## ordered Ga0.5Al0.5N (#160)
HSE06@PBE results
computed smallest direct gap: 4.018 eV

## LiISe3 (P63)
PBE0 results
computed smallest direct gap: 2.977 eV